Computed values

DD-PBE0 on HSE06 geometries gives a defect pair of F replacing O and F replacing O in HfZrO$_{4}$ [Pc] (polar orthorhombic phase, Hf and Zr in alternate (001) planes, charge +1, spin 1/2, on the O site with 1 Hf and 2 Zr at a mean 2.11 Å and the O site with 2 Hf and 1 Zr at a mean 2.11 Å, about C1 symmetry, nucleus: Zr with 7 O at 2.03 to 2.30 Å, 3.47 Å from the atom with the most spin) (remark: not checked against measurements; this charge is never the stable one) a quadrupole coupling eQVzz/h of ⁹¹Zr of 23.3 MHz. hybrid DFT (HSE06) predicts that Hf on Zr's site next to La on Zr's site in monoclinic ZrO2 [P21/c] (charge 0, spin 1/2, about C1 symmetry, nucleus: Zr with 7 O at 2.04 to 2.25 Å, 3.19 Å from the atom with the most spin) (remark: a lower, rearranged state exists) has a quadrupole coupling eQVzz/h of ⁹¹Zr of -22.1 MHz, a field-gradient asymmetry η of 0.57, a net spin on the atom (in its Voronoi cell) of -0.004 electrons, a net s spin on the atom (in its PAW sphere) of -0.001 electrons and a net d spin on the atom (in its PAW sphere) of -0.003 electrons.